DFT results

Ga₆InNi₈Zr(100) surface (P4/mmm) / r²SCAN / r2SCAN-calculated energy of nondissociative adsorption of CH₄: -0.33 eV
SnIr₂Hf₂Te(112) surface (P4̄m2) / r²SCAN / r2SCAN-calculated energy of nondissociative adsorption of CH₄: -0.31 eV